Calculations on Ba vacancy in Ba5Se4S in Immm (site 2a at 0 0 0) with r2SCAN+rVV10 with HSE06 band edges (remark: further charges may be stable) yield a PL FWHM (300 K, electron capture, initial charge -1) of 0.34 eV.
Calculations on the (20-1) face of TiGeTe6 in C2/m, No. 12 (Te termination above Te and Te, from the bulk band edges) with r2SCAN+rVV10 yield an ionization energy of 4.89 eV.
Calculations on a native N interstitial next to a native N interstitial in 2H-AlN with DFT-HSE06 (remark: the host may rearrange around N_i–N_i(-4); N_i–N_i(-4) may not be converged) yield a metastable ε(3-/4-) − E_v of 4.46 eV and a metastable E_c − ε(3-/4-) of 1.14 eV.
Calculations on the (100) face of C4H16I4N2O2Pb in P21/c, No. 14 (OH termination above H, H and H, from the bulk band edges) with r2SCAN+rVV10 yield an ionization energy of 5.67 eV.
Calculations on the (0001) face of Bi2TiZr6 in P-62m, No. 189 (Zr3Bi2 termination above Zr3Ti and, on the other side, Zr3Ti termination above Zr3Bi2) with DFT-r2SCAN yield a mean surface energy γ of 1.71 J m-2 and a mean tensile surface stress averaged over in-plane directions of 1.2 N/m.
Calculations on the (11-20) face of GaTi6N in R-3, No. 148 (Ti termination above Ti and Ti) with DFT-r2SCAN yield a Ti surface-atom displacement along the outward normal, referenced to the slab center of -0.20 Å.
With DFT-r2SCAN, we obtain for the (11-21) face of ErLiGe in P-62m, No. 189 (half a plane of Li termination above Ge and, on the other side, half a plane of Li termination above 2 Ge) a mean surface energy γ of 1.21 J m-2 and a mean tensile surface stress averaged over in-plane directions of 0.1 N/m.
With r2SCAN with HSE06 band edges, we obtain for Te on As's site in MgAs2 in I4122 (in the growth that favours it most) a formation energy (E_F = E_g/2) of 0.99 eV.